Calculated properties

Formula & Symmetry & System & Functional & Result \\
\hline
rhombohedral Na$_2$LiMoO$_3$F$_3$ & R3 & - & HSE06+BSE & electron–hole binding energy of the lowest direct excitonic state 3.732 eV; first bright exciton energy E$_X$ 3.582 eV \\
hexagonal LaCmBr$_3$Cl$_3$ & P$\bar{6}$ & uniaxial strain ε = -1.5% along [11$\bar{2}$0] & r2SCAN50 & max. atomic spin moment m$_s$ 6.654 μ_B \\
monoclinic Mg$_3$Y$_2$Lu$_2$Co$_2$ & C2/m & C2/m configuration, 42% heteroatomic pairs & DFT (r2SCAN) & density of states within about 0.4 eV of the Fermi energy 0.820 states/eV per atom; relative energy E$_{rel}$ (reference: P2/m ordering) -8.240 meV/atom \\
orthorhombic Cd$_4$SSe$_2$Te & Amm2 & P = 4 GPa & hybrid DFT (HSE06) & lattice parameter along the a axis 4.270 angstrom; unit-cell edge length b 8.557 angstrom; unit-cell parameter c 12.09 angstrom; density 5.766 g/cm^3; average nearest-neighbor distance ⟨d$_{NN}$⟩ 2.572 angstrom; shortest bond length from Se to its first coordination sphere 2.581 angstrom \\